LDA+SOC gives MgCdSe2 (space group P3m1) (on the lattice of MgZnSe2) a directional harmonic mean hole mass ⟨1/mh*⟩⁻¹ of 0.322 m_e.
r²SCAN+D3(BJ) predicts that cubic K₃Bi (constrained to the K₃Sb lattice) has a directional harmonic mean hole mass ⟨1/mh*⟩⁻¹ of 0.431 m_e.
DFT (r2SCAN) gives ScGaAlN3 (space group P3m1) (on the lattice of ScInAlN3) a directional harmonic mean hole mass ⟨1/mh*⟩⁻¹ of 0.677 m_e.
DFT (PBE) predicts that rock-salt CaS (space group #225) (biaxial ε∥ = -0.75%, (001) plane) has a directional harmonic mean hole mass ⟨1/mh*⟩⁻¹ of 0.498 m_e, an energy relative to the unstrained structure of 1.152 meV atom⁻¹ and a half-trace of the in-plane stress tensor (compression negative) of -1.078 GPa.
PW91 gives MgZnO₂ (space group #115) (under biaxial strain of +1.6% in the (100) plane, other dimensions fixed) a directional harmonic mean hole mass ⟨1/mh*⟩⁻¹ of 0.762 m_e, an energy relative to the unstrained structure of 4.968 meV atom⁻¹ and a half-trace of the in-plane stress tensor (compression negative) of 3.822 GPa.
DFT (PBEsol) gives BaAlGeH (space group #156) (biaxial ε∥ = +1%, (0001) plane) (remark: doubtful) a directional harmonic mean hole mass ⟨1/mh*⟩⁻¹ of 0.530 m_e.
DFT (PBEsol) gives B₂NP (space group #115) (remark: doubtful: the gap is so narrow that the bands may be inverted) a directional harmonic mean hole mass ⟨1/mh*⟩⁻¹ of 0.244 m_e.
DFT (PBEsol) predicts that cubic Rb₂Se (biaxial ε∥ = -2.25%, (001) plane) (remark: doubtful) has a directional harmonic mean hole mass ⟨1/mh*⟩⁻¹ of 2.155 m_e.
revPBE gives C (space group #227) (biaxial ε∥ = -2%, (001) plane) a directional harmonic mean hole mass ⟨1/mh*⟩⁻¹ of 0.332 m_e. When C (diamond, Fd-3m) is measured, the hole mass is 1.1 m_e (single crystal, 1e+16 carriers per cm³, 300 K, type IIb, p-type, optical).
r²SCAN+D3(BJ) predicts that GaAlO₃ (space group #160) (biaxial ε∥ = +0.5%, (0001) plane) has a directional harmonic mean hole mass ⟨1/mh*⟩⁻¹ of 0.859 m_e, an energy relative to the unstrained structure of 0.219 meV atom⁻¹ and a half-trace of the in-plane stress tensor (compression negative) of -0.455 GPa.
DFT-LDA predicts that BeZnS₂ (space group #156) (ε_[0001] = -2%, uniaxial) has a directional harmonic mean hole mass ⟨1/mh*⟩⁻¹ of 0.562 m_e, an energy relative to the unstrained structure of 3.858 meV atom⁻¹ and a uniaxial stress (tension positive) of -3.710 GPa.
DFT-LDA predicts that perovskite KZnF3 (space group Pm-3m) (remark: doubtful) has a directional harmonic mean hole mass ⟨1/mh*⟩⁻¹ of 1.108 m_e.
DFT (r2SCAN) predicts that Sn₃Si₅ (space group #115) has a directional harmonic mean hole mass ⟨1/mh*⟩⁻¹ of 0.145 m_e.
DFT (PBE) gives BPS₄ (space group #82) a directional harmonic mean hole mass ⟨1/mh*⟩⁻¹ of 0.594 m_e.
DFT (PBE) predicts that rock-salt MgO has a directional harmonic mean hole mass ⟨1/mh*⟩⁻¹ of 0.859 m_e.
DFT (PBE) predicts that SnSiO4 (space group I-4) (remark: doubtful) has a directional harmonic mean hole mass ⟨1/mh*⟩⁻¹ of 4.705 m_e.
DFT (PBE) gives LiNCO (space group R3m) (remark: doubtful) a directional harmonic mean hole mass ⟨1/mh*⟩⁻¹ of 2.226 m_e.
DFT (PBEsol) gives wurtzite AlN (biaxial ε∥ = +3%, (0001) plane) a directional harmonic mean hole mass ⟨1/mh*⟩⁻¹ of 0.623 m_e, a polycrystalline shear modulus in the Voigt-Reuss-Hill approximation of 112.9 GPa, a VRH Young's modulus of 276.6 GPa, an elastic stiffness constant C11 of 328.8 GPa and an elastic stiffness constant C12 of 96.79 GPa. In experiments on unstrained AlN (P63mc), the shear modulus is 131 GPa, the C11 is 410 GPa and the C12 is 149 GPa. In experiments on unstrained AlN (hexagonal, P63mc), the Young's modulus is 350 GPa (ceramic, approximate).
non-SCC DFTB (tight binding) gives BN (space group F-43m) (+1% biaxial strain in the (111) plane, other dimensions held) a directional harmonic mean hole mass ⟨1/mh*⟩⁻¹ of 0.641 m_e, an energy relative to the unstrained structure of 2.806 meV atom⁻¹ and a half-trace of the in-plane stress tensor (compression negative) of 6.880 GPa.
revPBE predicts that In₂AlN₃ (space group #164) (remark: doubtful) has a directional harmonic mean hole mass ⟨1/mh*⟩⁻¹ of 0.669 m_e.
AM05 predicts that zinc-blende BeTe has a directional harmonic mean hole mass ⟨1/mh*⟩⁻¹ of 0.278 m_e.
DFT (PBEsol) predicts that cubic BaCl₂ (space group #225) (at 4 GPa) has a directional harmonic mean hole mass ⟨1/mh*⟩⁻¹ of 1.002 m_e.
rSCAN gives ScGa2AlN4 (space group P-42m) a directional harmonic mean hole mass ⟨1/mh*⟩⁻¹ of 1.624 m_e.
DFT (PBE) predicts that MgTiSe₃ (space group #148) has a directional harmonic mean hole mass ⟨1/mh*⟩⁻¹ of 0.314 m_e, a polycrystalline shear modulus in the Voigt-Reuss-Hill approximation of 26.35 GPa, a VRH Young's modulus of 68.77 GPa, an elastic stiffness constant C11 of 96.84 GPa and an elastic stiffness constant C12 of 40.37 GPa.